According to DFT-r2SCAN, Fe₃Co (space group #129) has an a-axis lattice constant of 2.833 angstrom, a length of lattice vector c of 11.49 angstrom, a calculated density of 8.153 g/cm3, a ⟨dNN⟩ of 2.449 angstrom and a shortest interatomic contact of 2.441 angstrom. At the DFT-r2SCAN level, tantalum at the hafnium position in Zn₂HfO₄ (space group #55) (1-in-4 replacement) shows an a-axis lattice constant of 5.228 angstrom, a cell parameter along the b axis of 9.628 angstrom, a length of lattice vector c of 3.239 angstrom, an average distance from the impurity site to the 6 nearest atoms of 2.082 angstrom and a relative change in mean atomic volume of -0.050 %.